DFT results

Formula  Space group  Theory  Lightness (L*)  CIELAB a*  Yellowness (b*)  Metric chroma C*_ab
YCu2P2  P-3m1, No. 164  r²SCAN  62  -1  0.00  1
Ta4CoRh  P4/mcc, No. 124  r²SCAN  81  1  3  3
Sc5Ge2Bi2  Cmce  r²SCAN  72  1  2  2
Ca2Au9Ga3  C222, No. 21  r²SCAN  87  -1  7  7
PtHg2  P4/mmm  r²SCAN  76  0.00  8  8
ScAu4ZnAl2  R-3m  r²SCAN  82  1  2  2
Y2ScZrP4  P2/m  r²SCAN  68  -2  -2  3
Y2SnGe2  Cmmm, No. 65  r²SCAN  78  0.00  3  3